Calculated properties

We ran rev-vdW-DF2//r2SCAN+rVV10 on the reaction Al(dmae)* + F* + Hdmae(g) → Al(dmae)2* + HF(g) (dmae = 2-dimethylaminoethoxide) at a top Al atom (originally bonded to 6 F) on 6-fold site of α-AlF3(01-12) (1.92 nm² slab cell) (remark: not checked against measurements; crowded by its periodic images) and found that its reaction energy of the ligand's uptake is -0.16 eV.
When the reaction Al* + F* + Zn(C2H5)2(g) → Al(C2H5)* + ZnF(C2H5)(g) at a top Al atom (originally bonded to 2 O and 2 F) on amorphous Al2O3 with 7.2 F per nm² (1.11 nm² cell) is calculated with RPBE//r2SCAN+rVV10 (remark: not checked against measurements; one patch of a glass that a learned potential made; the surface is metastable, as it has a lower form), the reaction energy of the ligand's uptake is 0.78 eV.